DFT results

monoclinic SnCaRb2O4 (No. 10) by r²SCAN => density 5.12 g/cm3, E_compound − E_competing phases 51 meV per atom, atomization energy per atom 4.35 eV/atom
β-Ga2O3 (C2/m) by r²SCAN+rVV10 => density 5.98 g/cm3, E_compound − E_competing phases -367 meV per atom, atomization energy per atom 5.07 eV/atom [measured: density = 5.88 g/cm³ (beta), cohesive energy = 4.9031 eV per atom (β, monoclinic, 0 K)]
tetragonal ordered Sr0.5Ca0.5CuO2 (No. 123) by vdW-DF-cx => density 5.39 g/cm3, E_compound − E_competing phases 6 meV per atom, density of states at the Fermi energy 0.17 per eV per atom
rhombohedral Pd4H3 (No. 166) by GGA-PBEsol => density 10.86 g/cm3, density of states at the Fermi energy 0.26 per eV per atom
orthorhombic RhBa2Ge (No. 38) by r²SCAN => density 5.90 g/cm3, atomization energy per atom 3.88 eV/atom, density of states at the Fermi energy 0.63 per eV per atom
cubic RuYbH3 (No. 221) by r²SCAN => density 9.75 g/cm3, atomization energy per atom 3.58 eV/atom, density of states at the Fermi energy 0.887 per eV per atom
orthorhombic MoMg3N4 (No. 31) by r²SCAN => density 3.65 g/cm3, E_compound − E_competing phases -82 meV per atom, atomization energy per atom 4.74 eV/atom
AuGaAl (F-43m) by GGA-PBEsol => density 8.94 g/cm3, density of states at the Fermi energy 0.29 per eV per atom